Calculated properties

r²SCAN molecular dynamics gives the recoil ejection of Si(NH2)2 from the surface of a-Si3N4 with NH2 and NH (reconstructed) + 1.7 HF nm⁻² (recoil: 13.83 eV to whole Si(NH2)2, direction: outward normal, Si-N bonds to surface: 2, depth of group's Si below highest atom: 1.98 Å, cell: 1.16 nm², temperature: 0 K, one trajectory) (remark: a learned potential made the glass) a restoring force on Si(NH2)2 at 8.11 fs of 7.21 eV/Å, a restoring force on Si(NH2)2 at 16.86 fs of 7.92 eV/Å, a restoring force on Si(NH2)2 at 28.86 fs of 7.15 eV/Å, a restoring force on Si(NH2)2 at 48.36 fs of 2.33 eV/Å, a restoring force on Si(NH2)2 at 78.3 fs of 0.32 eV/Å and a restoring force on Si(NH2)2 at 114.73 fs of 0.10 eV/Å.